Calculated properties

| compound | case | functional | remark | result |
|---|---|---|---|---|
| gaseous Rh(NH2)2 | name: diamidorhodium | binary-encounter-Bethe (BEB) theory on G0W0 levels//ωB97X-D3(BJ) | not checked against measurements | electron-impact ionisation rate coefficient for Maxwellian electrons at kT = 2 eV 8.7e-16 m³/s; electron-impact ionisation rate coefficient for Maxwellian electrons at kT = 3 eV 5.2e-15 m³/s; electron-impact ionisation rate coefficient for Maxwellian electrons at kT = 5 eV 2.6e-14 m³/s; electron-impact ionisation rate coefficient for Maxwellian electrons at kT = 10 eV 1.1e-13 m³/s |
| gaseous Co(tBu-dad) | name: (1,4-di-tert-butyl-1,4-diazabutadiene)cobalt | binary-encounter-Bethe (BEB) theory on Hartree-Fock orbitals with an ωB97M-V threshold | not checked against measurements; its ionization threshold is unsure; Hartree-Fock's electronic state differs from DFT's, so it's rougher; a ground state's spin is unsure | electron-impact ionisation rate coefficient for Maxwellian electrons at kT = 2 eV 3.5e-15 m³/s; electron-impact ionisation rate coefficient for Maxwellian electrons at kT = 3 eV 1.4e-14 m³/s; electron-impact ionisation rate coefficient for Maxwellian electrons at kT = 5 eV 5.6e-14 m³/s |